Computed values

HSE06 run on Cs2YbCl4 (I4/mmm) finished: calculated smallest direct gap = 2.772 eV
PET-MAD-S 1.6 (machine-learned potential) run on LaPdZnGe2 (I-4m2) finished: formation energy = -0.76 eV/atom
MACE-MPA-0 (machine-learned potential) run on Lu6NbO12 (R-3) finished: shear modulus (Hill average) = 66.62 GPa, Young's modulus (Hill average) = 174.6 GPa, elastic constant C11 = 238.1 GPa, elastic constant C12 = 116.8 GPa, elastic constant C13 = 95.29 GPa, elastic constant C33 = 291.9 GPa
PBEsol on HSE06 bands with spin–orbit coupling run on GaAl2N3 (P-3m1), -1% uniaxial strain along [11-20] finished: electron mobility at 300 K (mean over directions) = 520.2 cm²/(V s), electron mobility at 300 K (along the stress) = 482.7 cm²/(V s), electron mobility at 300 K (across the stress, on average) = 539.0 cm²/(V s)